Calculated properties

Sn-substituted InAlP2 (P-4m2, 3.12% of In atoms replaced, dopant density 3.4×10²⁰ cm⁻³), ordered alloy, neutral dopants in a periodic supercell, undoped r2SCAN lattice parameters, without SOC by TASK on r2SCAN geometries (remark: not checked against measurements; its carriers are neither clearly free nor bound) => conduction valley energy at k = 0.21·Z (from Γ) relative to the CBM in the undoped host 0.109 eV, E_C,R − E_CBM (undoped host) 0.103 eV, doping-induced change in the energy of the R-point electron valley above the conduction band edge 0.078 eV